Simulation summary

| Compound | Case | Functional | Remark | Binding energy (positive if bound) relative to interstitial H 6.0 Å into the amorphous InGaZnO4 (Fermi level at the VBM of amorphous InGaZnO4) [eV] | Binding energy (positive if bound) relative to interstitial H 6.0 Å into the amorphous InGaZnO4 (Fermi level at the CBM of amorphous InGaZnO4) [eV] |
|---|---|---|---|---|---|
| oxygen-vacancy–hydrogen complex near the interface of an amorphous SiO2 film on amorphous InGaZnO4 | z = 6.4 Å into amorphous InGaZnO4, with z = 0 at interface 1 | r2SCAN meta-GGA | one site in one model; a nearby site is lower; a lower state of another sort isn't counted; a lower structure may be missing; the passivant doesn't stay bonded at the defect; includes a wider rearrangement of the stack; an unsure charge correction; not checked against measurements | 0.74 | 0.74 |